DFT results

Task: estimate the r2SCAN-D4//ωB97X-D3(BJ) result for gaseous MoEtCl3 (name: trichloro(ethyl)molybdenum) (remark: the singlet is spin-contaminated, so the true gap is probably about twice this).
Answer: singlet–triplet electronic energy gap (ES − ET) 0.43 eV